First-principles data

At the r2SCAN meta-GGA level, diffusion of the pair of substitutional Si and a vacancy on Ni sites along the Σ5 (210)[001] symmetric tilt grain boundary in CsCl-type NiAl (remark: not checked against measurements; the defect's lowest form includes an antisite, and might come apart) shows a defect segregation energy with respect to bulk NiAl (negative = bound) of -1.44 eV.